HSE06 on r2SCAN geometries gives an H atom (neighbours In at 1.73 Å (which has 4 O), In at 2.00 Å (5 O); nearest O at 2.32 and 2.75 Å) at interstitial H (charge -1; as H on metal; nearest metals In at 1.7 Å, In at 2.0 Å, In at 3.0 Å, In at 3.1 Å and In at 3.1 Å) in In2O3 with an amorphous structure (remark: such values missed their lab check, which had only other elements; a learned potential made the glass; usually not the lowest form at this charge; includes a lasting rearrangement of the glass) a quadrupole coupling C_Q of ²H of 0.071 MHz and a field-gradient asymmetry η of 0.27.
r2SCAN meta-GGA gives an H atom (neighbours In at 1.78 Å (which has 5 O), Zn at 1.86 Å (4 O); nearest O at 2.48 and 2.55 Å) at interstitial H (charge -1; as H on metal; nearest metals In at 1.8 Å, Zn at 1.9 Å, In at 2.7 Å, Zn at 2.8 Å and Zn at 3.6 Å) in amorphous In-Ga-Zn-O (In:Ga:Zn = 5:1:3) (remark: such values missed their lab check, which had only other elements; a learned potential made the glass; usually not the lowest form at this charge) a quadrupole coupling C_Q of ²H of 0.047 MHz and a field-gradient asymmetry η of 0.57.
r2SCAN meta-GGA gives an H atom (of a hydroxyl; nearest O at 1.007 and 1.59 Å; its O has Zn at 2.10 Å (which has 4 O), In at 2.21 Å (5 O), In at 2.28 Å (5 O)) at interstitial H (charge +1; as a hydroxyl; nearest metals Ga at 2.5 Å, Zn at 2.6 Å, In at 2.7 Å, Zn at 2.8 Å and In at 3.0 Å) in amorphous In-Ga-Zn oxide (In:Ga:Zn = 2:1:1) (remark: such values missed their lab check, which had only other elements; a learned potential made the glass; includes a lasting rearrangement of the glass) a quadrupole coupling C_Q of ²H of 0.177 MHz and a field-gradient asymmetry η of 0.11.
HSE06 on r2SCAN geometries predicts that an H atom (neighbours Ga at 1.59 Å (which has 3 O), Zn at 1.91 Å (3 O); nearest O at 2.64 and 2.73 Å) at an O vacancy holding one H (charge -1; as H on metal; the missing O was bonded to 2 In, 1 Ga and 1 Zn; nearest metals Zn at 1.8 Å, Ga at 1.9 Å, In at 2.0 Å, In at 2.6 Å and In at 3.8 Å) in reduced-density amorphous InGaZnO4 (ρ = 5.24 g cm⁻³) (remark: such values missed their lab check, which had only other elements; a learned potential made the glass; it may ionize in a larger cell; metals trap two of the electrons, and in HSE06 such forms are almost never as stable as charge +1) has a quadrupole coupling C_Q of ²H of 0.084 MHz and a field-gradient asymmetry η of 0.04.
HSE06 on r2SCAN geometries predicts that an H atom (neighbours Ga at 1.60 Å (which has 3 O); nearest O at 2.81 and 2.89 Å) at an O vacancy holding one H (charge +1; as H on metal; the missing O was bonded to 2 In, 1 Ga and 1 Zn; nearest metals Ga at 1.9 Å, Zn at 2.5 Å, In at 2.7 Å, In at 3.1 Å and In at 3.6 Å) in amorphous In-Ga-Zn-O (In:Ga:Zn = 3:2:1) (remark: such values missed their lab check, which had only other elements; a learned potential made the glass) has a quadrupole coupling C_Q of ²H of 0.068 MHz and a field-gradient asymmetry η of 0.08.
r2SCAN meta-GGA predicts that an H atom (neighbours In at 1.89 Å (which has 5 O), In at 1.93 Å (4 O); nearest O at 2.46 and 2.58 Å) at an O vacancy holding two H (charge 0; as two H on metals; the missing O was bonded to 3 In; nearest metals In at 1.9 Å, In at 2.2 Å, In at 2.3 Å, Zn at 2.9 Å and Zn at 3.2 Å) in amorphous In-Ga-Zn-O (In:Ga:Zn = 4:2:3) (remark: such values missed their lab check, which had only other elements; a learned potential made the glass) has a quadrupole coupling C_Q of ²H of 0.068 MHz and a field-gradient asymmetry η of 0.04.
HSE06 on r2SCAN geometries gives an H atom (neighbours Zn at 1.61 Å (which has 3 O), Zn at 1.74 Å (4 O); nearest O at 2.57 and 2.63 Å) at interstitial H (charge -1; as H on metal; nearest metals Zn at 1.6 Å, Zn at 1.7 Å, In at 3.0 Å, Zn at 3.3 Å and In at 3.4 Å) in non-crystalline In-Zn oxide of metal composition In:Zn = 2:1 (remark: such values missed their lab check, which had only other elements; a learned potential made the glass; usually not the lowest form at this charge) a quadrupole coupling C_Q of ²H of 0.055 MHz and a field-gradient asymmetry η of 0.62.
HSE06 on r2SCAN geometries gives an H atom (neighbours Ga at 1.56 Å (which has 3 O), Zn at 1.93 Å (3 O); nearest O at 2.52 and 2.70 Å) at an O vacancy holding two H (charge +2; as one H on metal and a hydroxyl; the missing O was bonded to 1 In, 1 Ga and 2 Zn; nearest metals Ga at 1.7 Å, Zn at 2.1 Å, Zn at 2.3 Å, In at 2.8 Å and Ga at 3.5 Å) in amorphous In-Ga-Zn-O (In:Ga:Zn = 1:3:2) (remark: such values missed their lab check, which had only other elements; a learned potential made the glass) a quadrupole coupling C_Q of ²H of 0.086 MHz and a field-gradient asymmetry η of 0.14.
LAK on r2SCAN geometries gives an H atom (of a hydroxyl; nearest O at 0.971 and 2.20 Å; its O has Zn at 2.01 Å (which has 4 O), In at 2.12 Å (5 O)) at interstitial H (charge -1; as a hydroxyl; nearest metals Zn at 2.4 Å, Zn at 2.5 Å, In at 2.7 Å, In at 2.7 Å and In at 3.5 Å) in non-crystalline In-Zn oxide of metal composition In:Zn = 5:1 (remark: such values missed their lab check, which had only other elements; a learned potential made the glass; it may ionize in a larger cell; metals trap two of the electrons, and in HSE06 such forms are almost never as stable as charge +1; includes a lasting rearrangement of the glass) a quadrupole coupling C_Q of ²H of 0.280 MHz and a field-gradient asymmetry η of 0.03.
LAK on r2SCAN geometries gives an H atom (neighbours Ga at 1.56 Å (which has 3 O), Zn at 1.93 Å (4 O); nearest O at 2.23 and 2.34 Å) at interstitial H (charge -1; as H on metal; nearest metals Ga at 1.6 Å, Zn at 1.9 Å, Zn at 2.3 Å, In at 3.0 Å and Zn at 3.2 Å) in amorphous In-Ga-Zn-O (In:Ga:Zn = 1:1:2) (remark: such values missed their lab check, which had only other elements; a learned potential made the glass; usually not the lowest form at this charge; includes a lasting rearrangement of the glass) a quadrupole coupling C_Q of ²H of 0.088 MHz and a field-gradient asymmetry η of 0.06.
r2SCAN meta-GGA predicts that an H atom (of a hydroxyl; nearest O at 0.963 and 2.15 Å; its O has Ga at 1.90 Å (which has 5 O), Ga at 2.00 Å (6 O)) at interstitial H (charge -1; as a hydroxyl; nearest metals Ga at 2.4 Å, Ga at 2.4 Å, Ga at 2.5 Å, In at 2.7 Å and In at 2.9 Å) in amorphous In-Ga-Zn-O (In:Ga:Zn = 1:4:1) (remark: such values missed their lab check, which had only other elements; a learned potential made the glass; metals trap two of the electrons, and in HSE06 such forms are almost never as stable as charge +1; includes a lasting rearrangement of the glass) has a quadrupole coupling C_Q of ²H of 0.296 MHz and a field-gradient asymmetry η of 0.06.
HSE06 on r2SCAN geometries gives an H atom (neighbours Zn at 1.64 Å (which has 3 O), In at 1.84 Å (5 O); nearest O at 2.56 and 2.62 Å; H at 2.17 Å) at an O vacancy holding two H (charge 0; as two H on metals; the missing O was bonded to 2 In and 2 Zn; nearest metals Zn at 1.9 Å, Zn at 2.3 Å, In at 2.4 Å, In at 2.6 Å and Zn at 2.7 Å) in non-crystalline In-Zn oxide of metal composition In:Zn = 1:3 (remark: such values missed their lab check, which had only other elements; a learned potential made the glass; includes a lasting rearrangement of the glass) a quadrupole coupling C_Q of ²H of 0.079 MHz and a field-gradient asymmetry η of 0.23.
LAK on r2SCAN geometries gives an H atom (neighbours Ga at 1.55 Å (which has 3 O); nearest O at 2.70 and 2.71 Å) at an O vacancy holding one H (charge -1; as H on metal; the missing O was bonded to 3 In and 1 Ga; nearest metals Ga at 2.3 Å, In at 2.3 Å, In at 2.4 Å, In at 2.5 Å and Zn at 3.1 Å) in amorphous In-Ga-Zn oxide (In:Ga:Zn = 1:2:1) (remark: such values missed their lab check, which had only other elements; a learned potential made the glass; it may ionize in a larger cell; metals trap two of the electrons, and in HSE06 such forms are almost never as stable as charge +1; includes a lasting rearrangement of the glass) a quadrupole coupling C_Q of ²H of 0.085 MHz and a field-gradient asymmetry η of 0.06.
LAK on r2SCAN geometries predicts that an H atom (neighbours Ga at 1.66 Å (which has 3 O), In at 1.88 Å (4 O); nearest O at 2.72 and 2.79 Å) at an O vacancy holding two H (charge 0; as two H on metals; the missing O was bonded to 2 In and 1 Ga; nearest metals Ga at 1.8 Å, In at 2.1 Å, Zn at 3.0 Å, In at 3.2 Å and Zn at 3.4 Å) in amorphous In-Ga-Zn-O (In:Ga:Zn = 5:1:6) (remark: such values missed their lab check, which had only other elements; a learned potential made the glass; includes a lasting rearrangement of the glass) has a quadrupole coupling C_Q of ²H of 0.071 MHz and a field-gradient asymmetry η of 0.34.
LAK on r2SCAN geometries gives an H atom (neighbours In at 1.76 Å (which has 5 O), In at 2.22 Å (6 O); nearest O at 2.16 and 2.41 Å) at interstitial H (charge -1; as H on metal; nearest metals In at 1.8 Å, In at 2.2 Å, Ga at 2.3 Å, In at 2.6 Å and Ga at 3.5 Å) in non-crystalline In-Ga oxide of metal composition In:Ga = 2:1 (remark: such values missed their lab check, which had only other elements; a learned potential made the glass; usually not the lowest form at this charge) a quadrupole coupling C_Q of ²H of 0.052 MHz and a field-gradient asymmetry η of 0.33.
HSE06 on r2SCAN geometries predicts that an H atom (of a hydroxyl; nearest O at 1.004 and 1.65 Å; its O has Zn at 1.96 Å (which has 3 O), Ga at 1.96 Å (5 O), Zn at 2.24 Å (5 O)) at interstitial H (charge -1; as a hydroxyl; nearest metals Ga at 2.4 Å, Zn at 2.4 Å, Zn at 2.6 Å, Zn at 2.7 Å and Zn at 2.9 Å) in amorphous In-Ga-Zn oxide (In:Ga:Zn = 2:1:2) (remark: such values missed their lab check, which had only other elements; a learned potential made the glass; metals trap two of the electrons, and in HSE06 such forms are almost never as stable as charge +1; includes a lasting rearrangement of the glass) has a quadrupole coupling C_Q of ²H of 0.183 MHz and a field-gradient asymmetry η of 0.08.
LAK on r2SCAN geometries predicts that an H atom (of a hydroxyl; nearest O at 0.974 and 1.97 Å; its O has Zn at 1.92 Å (which has 5 O), In at 2.26 Å (5 O)) at interstitial H (charge -1; as a hydroxyl; nearest metals Zn at 2.5 Å, In at 2.8 Å, In at 2.8 Å, Ga at 3.0 Å and Ga at 3.1 Å) in amorphous In-Ga-Zn oxide (In:Ga:Zn = 4:1:1) (remark: such values missed their lab check, which had only other elements; a learned potential made the glass; it may ionize in a larger cell; metals trap two of the electrons, and in HSE06 such forms are almost never as stable as charge +1) has a quadrupole coupling C_Q of ²H of 0.268 MHz and a field-gradient asymmetry η of 0.04.
LAK on r2SCAN geometries gives an H atom (neighbours Ga at 1.58 Å (which has 4 O), Ga at 1.99 Å (4 O); nearest O at 2.18 and 2.37 Å; H at 2.09 Å) at an O vacancy holding two H (charge 0; as two H on metals; the missing O was bonded to 3 Ga; nearest metals Ga at 2.0 Å, Ga at 2.0 Å, Ga at 2.5 Å, Ga at 3.2 Å and Ga at 3.6 Å) in non-crystalline In-Ga oxide of metal composition In:Ga = 1:5 (remark: such values missed their lab check, which had only other elements; a learned potential made the glass) a quadrupole coupling C_Q of ²H of 0.095 MHz and a field-gradient asymmetry η of 0.01.
HSE06 on r2SCAN geometries gives an H atom (of a hydroxyl; nearest O at 1.010 and 1.61 Å; its O has Ga at 2.10 Å (which has 5 O), Ga at 2.10 Å (3 O), Ga at 2.13 Å (5 O)) at interstitial H (charge -1; as a hydroxyl; nearest metals Ga at 2.4 Å, Ga at 2.4 Å, Ga at 2.5 Å, Ga at 2.5 Å and Ga at 2.6 Å) in non-crystalline Ga-Zn oxide of metal composition Ga:Zn = 2:1 (remark: such values missed their lab check, which had only other elements; a learned potential made the glass; metals trap two of the electrons, and in HSE06 such forms are almost never as stable as charge +1) a quadrupole coupling C_Q of ²H of 0.168 MHz and a field-gradient asymmetry η of 0.06.
r2SCAN meta-GGA predicts that an H atom (of a hydroxyl; nearest O at 0.992 and 1.68 Å; its O has Ga at 1.85 Å (which has 4 O), In at 2.14 Å (3 O)) at interstitial H (charge -1; as a hydroxyl; nearest metals Ga at 2.3 Å, In at 2.5 Å, In at 2.8 Å, In at 3.1 Å and In at 3.4 Å) in non-crystalline In-Ga oxide of metal composition In:Ga = 1:1 (remark: such values missed their lab check, which had only other elements; a learned potential made the glass; metals trap two of the electrons, and in HSE06 such forms are almost never as stable as charge +1; includes a lasting rearrangement of the glass) has a quadrupole coupling C_Q of ²H of 0.207 MHz and a field-gradient asymmetry η of 0.15.
r2SCAN meta-GGA predicts that an H atom (neighbours In at 1.96 Å (which has 5 O), In at 2.00 Å (5 O); nearest O at 2.73 and 2.89 Å) at an O vacancy holding one H (charge -1; as H on metal; the missing O was bonded to 3 In; nearest metals In at 1.5 Å, In at 2.2 Å, Ga at 2.5 Å, In at 2.7 Å and In at 3.5 Å) in amorphous In-Ga-Zn-O (In:Ga:Zn = 3:1:2) (remark: such values missed their lab check, which had only other elements; a learned potential made the glass; it may ionize in a larger cell; metals trap two of the electrons, and in HSE06 such forms are almost never as stable as charge +1; includes a lasting rearrangement of the glass) has a quadrupole coupling C_Q of ²H of 0.052 MHz and a field-gradient asymmetry η of 0.12.
LAK on r2SCAN geometries gives an H atom (neighbours Zn at 1.63 Å (which has 3 O), Zn at 1.95 Å (3 O); nearest O at 2.60 and 2.63 Å) at an O vacancy holding two H (charge 0; as two H on metals; the missing O was bonded to 1 In and 3 Zn; nearest metals Zn at 1.9 Å, Zn at 2.1 Å, Zn at 2.3 Å, In at 2.6 Å and Zn at 3.1 Å) in amorphous In-Ga-Zn-O (In:Ga:Zn = 1:1:4) (remark: such values missed their lab check, which had only other elements; a learned potential made the glass) a quadrupole coupling C_Q of ²H of 0.048 MHz and a field-gradient asymmetry η of 0.53.
LAK on r2SCAN geometries gives an H atom (of a hydroxyl; nearest O at 0.971 and 2.12 Å; its O has Zn at 2.02 Å (which has 4 O), Ga at 2.03 Å (5 O), In at 2.30 Å (6 O)) at interstitial H (charge +1; as a hydroxyl; nearest metals Ga at 2.4 Å, In at 2.5 Å, Ga at 2.5 Å, Zn at 2.6 Å and Ga at 2.9 Å) in amorphous In-Ga-Zn oxide (In:Ga:Zn = 2:2:1) (remark: such values missed their lab check, which had only other elements; a learned potential made the glass) a quadrupole coupling C_Q of ²H of 0.274 MHz and a field-gradient asymmetry η of 0.07.
r2SCAN meta-GGA predicts that an H atom (of a hydroxyl; nearest O at 1.002 and 1.64 Å; its O has In at 2.12 Å (which has 6 O), In at 2.27 Å (5 O), In at 2.31 Å (6 O)) at interstitial H (charge +1; as a hydroxyl; nearest metals In at 2.7 Å, In at 2.7 Å, In at 2.8 Å, In at 2.8 Å and In at 2.9 Å) in amorphous In-Ga-Zn-O (In:Ga:Zn = 10:1:1) (remark: such values missed their lab check, which had only other elements; a learned potential made the glass) has a quadrupole coupling C_Q of ²H of 0.187 MHz and a field-gradient asymmetry η of 0.02.